Computed values

AuPS4 (I-4) by GGA-PBE => stiffness matrix element C44 17.68 GPa, Poisson's ratio (Hill) 0.281, longitudinal wave velocity of the polycrystalline aggregate 3.094 km/s, shear sound speed (polycrystalline) 1.708 km/s, ΘD (elastic) 196.5 K
rock-salt HfN (Fm-3m) by r²SCAN => stiffness matrix element C44 127.3 GPa, Poisson's ratio (Hill) 0.258, longitudinal wave velocity of the polycrystalline aggregate 6.096 km/s, shear sound speed (polycrystalline) 3.484 km/s, ΘD (elastic) 510.9 K [measured: C44 150 GPa (rock salt), Poisson's ratio 0.25 (cubic), Debye temperature 421 K (calorimetric)]
CdTiO2Se (P4/mmm) by MACE-MPA-0 (machine-learned potential) => stiffness matrix element C44 21.20 GPa, Poisson's ratio (Hill) 0.282, longitudinal wave velocity of the polycrystalline aggregate 5.365 km/s, shear sound speed (polycrystalline) 2.957 km/s, ΘD (elastic) 389.6 K
ZnGeN2 (R3m) by SevenNet-0 (machine-learned potential) => stiffness matrix element C44 58.18 GPa, Poisson's ratio (Hill) 0.314, longitudinal wave velocity of the polycrystalline aggregate 6.503 km/s, shear sound speed (polycrystalline) 3.386 km/s, ΘD (elastic) 493.4 K
Bi3Al2In (P3m1), on the lattice of InAl2Sb3 by PET-OMat-S (machine-learned potential) => stiffness matrix element C44 14.73 GPa, Poisson's ratio (Hill) 0.369
hexagonal MoP by MACE-MPA-0 (machine-learned potential) => stiffness matrix element C44 154.1 GPa
Cd6ZnS7 (I-4m2) by PET-OMat-S+D3(BJ) (machine-learned potential) => stiffness matrix element C44 26.30 GPa
Zn3Mg2O5 (R3m) by rigid-ion Morse (force field) => stiffness matrix element C44 29.95 GPa, Poisson's ratio (Hill) 0.385, longitudinal wave velocity of the polycrystalline aggregate 6.364 km/s, shear sound speed (polycrystalline) 2.753 km/s, ΘD (elastic) 406.4 K
YScN2 (P4/mmm) by PET-OMat-S (machine-learned potential) => stiffness matrix element C44 135.5 GPa
HgCsSb (P6_3/mmc) by SevenNet-l3i5+D3(BJ) (machine-learned potential) => stiffness matrix element C44 8.96 GPa, Poisson's ratio (Hill) 0.290, longitudinal wave velocity of the polycrystalline aggregate 2.396 km/s, shear sound speed (polycrystalline) 1.303 km/s, ΘD (elastic) 128.2 K
InPNi2O6 (R3) by CHGNet 0.3.0 (machine-learned potential) => stiffness matrix element C44 43.07 GPa, Poisson's ratio (Hill) 0.367, longitudinal wave velocity of the polycrystalline aggregate 6.433 km/s, shear sound speed (polycrystalline) 2.946 km/s, ΘD (elastic) 458.4 K
Zr3Si3N8 (P-6) by PET-OMat-S (machine-learned potential) => stiffness matrix element C44 33.78 GPa, Poisson's ratio (Hill) 0.371, longitudinal wave velocity of the polycrystalline aggregate 6.672 km/s, shear sound speed (polycrystalline) 3.023 km/s, ΘD (elastic) 422.9 K